Computed values

compound, space group, system, theory, remark, result
zinc-blende AlAs, F-43m, K interstitial (K_i), r²SCAN, -, Bader charge of the K atom in charge state +1 0.57 e
Ga_i in amorphous Si2N2O, -, E_F halfway between the valence and conduction band edges, r2SCAN+rVV10 on r2SCAN geometries, not checked against measurements; a learned potential made the glass; the guest binds to a flaw of the glass in some cells, equilibrium charge state 1 e
low-density amorphous InGaZnO4 (5.24 g/cm³), -, "O atom (bonded to 2 In and 2 Zn; 3.42 Å from the defect) at an O vacancy holding two H (charge +2; as one H on metal and a hydroxyl; the missing O was bonded to 1 In, 1 Ga and 1 Zn; nearest metals Ga at 1.6 Å, Zn at 2.0 Å, Zn at 3.0 Å, In at 3.0 Å and In at 3.6 Å)", r²SCAN, "not checked against measurements; a learned potential made the glass; without the cell's charged background, about 0.2 eV higher per unit of positive charge; with the core hole its sign may differ", "O 1s binding energy shift without final-state effects, relative to the O average in the defect-free film -0.01 eV; initial-state O 1s core-level binding energy shift relative to the same atom in the defect-free structure 0.04 eV"
wurtzite AlN, -, "O–B complex (O_N–B_Al), charge +1, Cs symmetry, local vibrational mode: the highest of 2", r²SCAN, -, mode frequency (harmonic) 956 cm^-1; harmonic LVM frequency for ¹⁰B instead of ¹¹B at the defect B site 984 cm^-1
MgF2, P42/mnm, "cleavage fracture on (110) planes, rutile phase", r²SCAN, this method missed its lab check; leaves out plastic flow and lattice trapping, Griffith fracture toughness K_Ic (min. over crack front orientations) 0.464 MPa m^0.5; maximum Griffith mode-I fracture toughness over crack-front directions 0.543 MPa m^0.5
amorphous HfO2 with 6.7 OH per nm², -, "HfCl4 adsorbed on a full inhibitor layer of aniline (bound by aniline + OH* → C6H6N* + H2O; 4.2 per nm²), 1.19 nm² cell, gas at 10 Pa", transition-state theory on rev-vdW-DF2//r2SCAN+rVV10, not checked against measurements; one patch of a glass that a learned potential made; with estimated vibrations, "base-10 logarithm of the equilibrium fractional coverage of the intact adsorbate at 250 °C, without reactions -10.4"
"In-Ga-Zn oxide (amorphous, 1:2:1 metal atomic ratio)", -, "O atom (bonded to 2 In and 2 Ga; 3.96 Å from the defect) at interstitial H (charge -1; as a hydroxyl; nearest metals Ga at 2.4 Å, In at 2.5 Å, Ga at 2.8 Å, Ga at 2.9 Å and In at 3.0 Å)", LAK on r2SCAN geometries, "such values missed their lab check; a learned potential made the glass; it may ionize in a larger cell; metals trap two of the electrons, and in HSE06 such forms are almost never as stable as charge +1; includes a lasting rearrangement of the glass", nuclear quadrupole coupling constant C_Q of ¹⁷O 3.07 MHz
diamond cubic Si, -, "C–N complex (C_i–N_Si), charge -1, C1 symmetry, atom: the defect's C, with 4 Si as neighbours", r²SCAN, -, single-atom spring constant k_max along the stiffest direction with all other atoms clamped 16.4 eV/Å²; intermediate principal value of the onsite force-constant tensor Φ_ii (all other atoms clamped) 14.8 eV/Å²; lowest eigenvalue of the single-atom Hessian (all other atoms frozen) 12.6 eV/Å²
the 180° domain wall on (10-10) in wurtzite CuI, -, "the zigzag inversion boundary IDB*, at +3% biaxial strain across the polar axis", PBEsol, not checked against measurements, DW energy 37.7 mJ/m²; domain-wall migration barrier per unit area 119.2 mJ/m²; polarization difference across the domain wall 50.2 μC/cm2
gaseous InH2Cl, -, name: chlorodihydridoindium, PBE0-D3(BJ)//ωB97X-D3(BJ), not checked against measurements, vertical ionization energy 10.45 eV; adiabatic IP 10.02 eV; EA_vert 0.49 eV; adiabatic electron affinity (EA_a) 1.08 eV; anion vertical detachment energy 1.95 eV
amorphous Al2O3 with 7.2 OH/nm², -, "reaction [C3H4F3S]* + MoO2Cl2 → Cl* + [C3H4F3S]MoO2Cl at a full inhibitor layer of CF3C2H4SH (bound by CF3C2H4SH + OH* → C3H4SF3* + H2O; 2.7 per nm²), cell footprint 1.11 nm², gas pressure set to 10 Pa", transition-state theory on ωB97M-V//r2SCAN+rVV10, not checked against measurements; no saddle was found; one patch of a glass that a learned potential made; the products lie above the transition state; the slab has a lower form; with estimated vibrations, log10 of the reactive sticking coefficient at 400 °C 0.0
RhSi, P213, "free-standing 0.75 nm diameter [111] nanowire, 28 atoms per repeat, as Rh14Si14", PBEsol on rescaled r2SCAN geometries, this method missed its lab check on elements' work functions; partly reconstructed from the ideal cut; counted from a Fermi level inside its gap, work function 4.70 eV
clean Cu(111), -, "surface Cu atom (bonded to 9 Cu, and to Cl of the adsorbate; level with the adsorbate-free surface's top heavy atom; one of 4 alike) beside reacted SiMeCl3 (split into CH3Cl2Si (on Cu) and Cl (on Cu)), θ = 1.14 nm⁻²", r2SCAN+rVV10, other products may be lower, minimum bond distance r_min(Cu–Cu) 2.49 Å; maximum Cu–Cu bond length 2.59 Å; Cu–Cl bond length to the adsorbate 2.36 Å
a-In-Zn-O (cation ratio In:Zn = 1:5), -, "O atom (neighbours Zn at 2.03 Å (which has 4 O), In at 2.15 Å (5 O), In at 2.21 Å (5 O), In at 2.28 Å (6 O); 2.7 Å from the defect) at an O vacancy (charge 0; the missing O was bonded to 1 In and 3 Zn; nearest metals Zn at 1.7 Å, Zn at 1.8 Å, Zn at 2.1 Å, In at 2.2 Å and Zn at 2.9 Å)", HSE06 ΔSCF on r2SCAN geometries, not checked against measurements; a learned potential made the glass; it may ionize in a larger cell, ΔBE(O 1s) relative to the O mean in the defect-free film 0.14 eV
W, Im-3m, "free-standing 1.35 nm thick (110) film, 6 atomic layers, 300 K, current along [1-1-1]", PBEsol on rescaled r2SCAN geometries, not checked against measurements, ballistic conductance per width G/W at -0.2 eV relative to the Fermi level 19.7 G₀/nm; ballistic conductance per width G/W at -0.1 eV relative to the Fermi level 19.4 G₀/nm; ballistic conductance per width G/W at +0.1 eV relative to the Fermi level 21.5 G₀/nm; ballistic conductance per width G/W at +0.2 eV relative to the Fermi level 23.0 G₀/nm
SiF4 on the bare Ta-terminated θ-TaN(0001) surface, -, "coverage 1.12 per nm², reacted: split into SiF3 (on Ta) and F (on Ta), 1 Si-F bond opened", r2SCAN+rVV10, "this method missed its lab check; the surface is metastable, as it has a lower form; other products may be lower", E_ads for reactive adsorption from the gas phase (negative if exothermic) -2.46 eV
VSi2, P6222, "free-standing (0001) nanofilm (thickness 0.84 nm), 4-atomic-layer-thick film", r²SCAN, "magnetic here, unlike the bulk, perhaps spuriously", relaxed interlayer distance between layers 1 and 2 from the top 2.125 Å; relaxed interlayer distance between layers 2 and 3 from the top 2.115 Å; relaxed interlayer distance between layers 3 and 4 from the top 2.125 Å
gas-phase reaction CoCp(C2H4)2 → Co(C2H4)2 + Cp, -, -, a collision-limit estimate on ωB97M-V//PBE0-D3(BJ), "not checked against measurements; unsure, as CCSD(T) disagrees; spin-contaminated", log₁₀ of the upper-bound high-pressure-limit rate coefficient in s⁻¹ at 200 °C -9.4; log₁₀ of the upper-bound high-pressure-limit rate coefficient in s⁻¹ at 300 °C -4.2; log₁₀ of the upper-bound high-pressure-limit rate coefficient in s⁻¹ at 400 °C -0.5
β-Ga2O3 (C2/m) with Ta on 1.67% of the Ga sites (6.3×10²⁰ cm⁻³), -, "periodic array of neutral dopants, site beside 6 O, at the undoped r2SCAN lattice, no spin-orbit coupling", r²SCAN, not checked against measurements, mean energy of the lowest majority-spin Ta d level in the conduction band (above the valence band edge) 3.32 eV; bottom of the lowest majority-spin Ta d level in the conduction band (above the valence band edge) 3.29 eV; top of the lowest majority-spin Ta d level in the conduction band (above the valence band edge) 3.36 eV; occupancy of the lowest majority-spin Ta d resonance in the conduction band 100 %; share on Ta of the lowest majority-spin Ta d level in the conduction band 73 %
a 4-atom Ni cluster on monolayer MoSe2, -, unreacted with the surface, r2SCAN+rVV10, this method missed its lab check; rests on an intact structure that is metastable against reacting with the surface, energy of the heaped or upright form less the flat-lying form -0.50 eV
V_O in an Mo(110)/m-HfO2(010)/Mo(110) stack, -, "in the m-HfO2 dielectric, 6.2 Å from the terminating plane of the electrode at interface 1, first shell of 3 Hf, density per area 9.4×10¹³ cm⁻²", LAK, one site in one model; only metastable here; not checked against measurements, "ΔE_f at the gate-electrode Fermi level, O2 molecules as reference 6.65 eV; scavenging energy for moving this site's O to an interstitial site inside the electrode (negative = favourable) 6.04 eV; energy change on moving this site's O atom to the closer interface (negative if energetically favorable) 2.01 eV"
amorphous TiO2 with 4.1 OH/nm², -, "reaction O-H* + Mo(PhEt)2 → O-Mo(PhEt)(PhEt·H)* (Mo(PhEt)2 = bis(ethylbenzene)molybdenum), cell footprint 1.46 nm², gas pressure set to 10 Pa", transition-state theory on HSE06-D3(BJ)//r2SCAN+rVV10, r2SCAN+rVV10 missed its lab check on sticking probabilities; a lower path may exist; a spin crossing wasn't calculated; a structure isn't fully relaxed; an electron probably moves on adsorption; its electronic state is in doubt; one patch of a glass that a learned potential made; the adsorbed molecule is an ion; the path was followed in a higher electronic state, "Arrhenius activation energy of the surface reaction starting from the adsorbed state at 250 °C 1.87 eV; log10 of the forward rate constant from the adsorbed state (s⁻¹) at 250 °C -5.6; base-10 logarithm of the per-site forward rate in s⁻¹ at 250 °C, assuming no reverse reaction -5.6"
c-CH(CH2CH3)CH2CH2CH2CH2CH2/Mo(321), -, -, r2SCAN+rVV10//rev-vdW-DF2, the same calculation in rev-vdW-DF2 missed its lab check on binding energies, "ΔG_ads (harmonic approximation, 200 °C, 10 Pa) 0.08 eV; ΔG_ads (harmonic approximation, 300 °C, 10 Pa) 0.35 eV; ΔG_ads (harmonic approximation, 400 °C, 10 Pa) 0.61 eV"
the gas-phase dissociation IrClBr → IrCl + Br, -, -, PBE0-D3(BJ)//ωB97X-D3(BJ), "not checked against measurements; includes a large, rough spin-orbit shift", bond dissociation energy at 0 K 3.52 eV